Computed values

Calculations on Al2TeSe4 (I4/m) with r²SCAN+rVV10 yield an enthalpy of formation of -0.7 eV/atom.
Calculations on RbSrBi (P-6m2) with r²SCAN yield an enthalpy of formation of -0.6 eV/atom.
With G0W0 with the Bethe-Salpeter equation (from r²SCAN), we obtain for anhydrous beryllium sulfate (P3_121) (remark: estimated for the indirect exciton, with the direct one at 9.58 eV) a calculated optical band gap (G0W0-BSE) of 9.39 eV.
Calculations on KSc2InTe4 (R-3m) with HSEsol yield a calculated Eg (direct) of 1.25 eV, a volumetric mass density of 5.12 g/cm^3 and an energy above the lowest-energy combination of other phases of 16 meV per atom.